According to GGA-PBEsol, TiCo4Al3 (space group P4/mmm) ((110) in-plane biaxial strain of +2.4%, no out-of-plane cell relaxation) has an energy relative to the unstrained cell of 17.15 meV/atom and a mean in-plane stress, positive in tension of 9.642 GPa.
At the MACE-MPA-0 (machine-learned potential) level, SrZrSb (space group I4/mmm) (+1.2% equibiaxial strain in (001)) shows an energy relative to the unstrained cell of 2.423 meV/atom and a mean in-plane stress, positive in tension of 1.084 GPa.
At the PET-OMat-S (machine-learned potential) level, CdSc2Zr (space group P4/mmm) (+1.5% equibiaxial strain in (001)) shows an energy relative to the unstrained cell of 2.269 meV/atom and a mean in-plane stress, positive in tension of 1.137 GPa.
According to r2SCAN+D3(BJ), BiSnPS6 (space group R3) ((0001) in-plane biaxial strain of +3%, no out-of-plane cell relaxation) has an energy relative to the unstrained cell of 17.25 meV/atom and a mean in-plane stress, positive in tension of 4.032 GPa.
According to r²SCAN, V5Ga4 (space group I4/mmm) (+2.25% equibiaxial strain in (001)) (remark: doubtful) has an energy relative to the unstrained cell of 7.330 meV/atom.
According to r²SCAN, Nb2TaSiGe5 (space group C2) (-1.2% equibiaxial strain in (001)) has an energy relative to the unstrained cell of 5.283 meV/atom and a mean in-plane stress, positive in tension of -4.583 GPa.
According to GGA-PBEsol, A15 V3Co (+1% strain applied along the [110] axis) has an energy relative to the unstrained cell of 1.053 meV/atom and a uniaxial stress, positive in tension of 2.775 GPa.
At the EAM (force field) level, FePtNi4 (space group C2/m) (+5.4% [001]/[010] shear strain) shows an energy relative to the unstrained cell of 11.22 meV/atom and a shear stress of 5.855 GPa.